[a mean-field microkinetic model on optB88-vdW//rev-vdW-DF2 (worse than guessing on published processes)] Ir(hfac)(CO)2/O2/H2 thermal ALD process for Ir on Ir(111), doses: 10 Pa for 2 s then 100 Pa for 10 s then 100 Pa for 10 s, with 5 s purges, hfac: hexafluoroacetylacetonate (remark: this model missed its lab check; the model has no sink for the precursor's carbon, so any that stays limits growth; no growth of Ir; that may be false, as this functional puts deposition too far uphill): net Ir growth per cycle (100 °C) = 0.00 atoms/nm²